Computed values

PtCu (Pmc2_1, no. 26), Al_Pt defect (next to 9 Cu and 3 Pt), 1 in 12 / PBEsol / energy of substitution: -1.33 eV
Co2HfSi2 (I4/mmm, no. 139), Nb_Si defect, 1 in 10 / SCAN (remark: doubtful: it includes the strain energy of another functional's geometry) / energy of substitution: 4.05 eV
Ru2NiCu (P4/mmm, no. 123), Fe_Cu defect, 1 in 9 / PBEsol (remark: doubtful) / energy of substitution: -0.50 eV
SrCa2Pd2 (P4/mbm, no. 127), Ni_Pd defect, 1 in 12 / r2SCAN+rVV10 / energy of substitution: 1.58 eV
cubic Laves phase TaCr2, Cd_Ta defect, 1 in 8 / LDA / energy of substitution: 1.54 eV
NbIrCuAl (F-43m), Ge substituting for Al, 1 in 8 / HSE06 (remark: doubtful: it includes the strain energy of another functional's geometry) / energy of substitution: 1.66 eV
4Hc-TaSe2, Ti_Ta defect (site 1 of 2), 1 in 16 / LDA (remark: doubtful: it includes the strain energy of another functional's geometry) / energy of substitution: -0.66 eV
MgCd2Se3 (Cm), S substituting for Se (site 2 of 6), 1 in 12 / PBEsol+D3 (remark: doubtful: it includes the strain energy of another functional's geometry) / energy of substitution: -0.31 eV